Computed values

Ba2BN2F [Pnma]
functional: DFT-r2SCAN
compression modulus: 62 GPa

Hf4Os3Zn [#123]
functional: DFT-r2SCAN
compression modulus: 198 GPa

Ti2AlSi2 [#59]
functional: DFT-r2SCAN
compression modulus: 137 GPa

ScZr2Bi [P4/mmm]
functional: r²SCAN+rVV10
compression modulus: 90 GPa

LaReN2 [#123]
functional: DFT-r2SCAN
compression modulus: 196 GPa

MnNb3N3 [#221]
functional: DFT-r2SCAN
compression modulus: 261 GPa

LiHf3Re2 [#164]
functional: DFT-PBEsol
compression modulus: 167 GPa

ZrTi3Fe4Sb4 [P-43m]
functional: DFT-r2SCAN
compression modulus: 104 GPa

Hf9CdSn2 [#123]
functional: DFT-r2SCAN
compression modulus: 112 GPa

V5CuB6 [#38]
functional: DFT-r2SCAN
compression modulus: 267 GPa

TaCoSi [#62]
functional: DFT-PBEsol
compression modulus: 251 GPa

Ti4Re2Co3Be [#123]
functional: DFT-r2SCAN
compression modulus: 187 GPa

YSc2B6 [#191]
functional: DFT-r2SCAN
compression modulus: 185 GPa

CsK3Ge9 [#107]
functional: DFT-r2SCAN
compression modulus: 14 GPa

Hf7CuAl [#65]
functional: DFT-r2SCAN
compression modulus: 113 GPa

Ti4Be2O [#227]
functional: DFT-r2SCAN
compression modulus: 153 GPa